DFT results

- CoCr2Se4 (C2/m), (110) surface, 3.4 Å film: MACE-MPA-0 (machine-learned potential) specific surface energy 0.43 J/m^2
- orthorhombic La₂WN₄ (010) (Fddd), thickness t = 13.3 Å: BEEF-vdW (remark: doubtful: it includes the strain energy of another functional's geometry) specific surface energy 1.30 J/m^2